Task: estimate the DFT (PBEsol) result for tetragonal PdB (I4/mmm).
Answer: min. optical phonon freq. at Γ (imag. as negative) 103.2 1/cm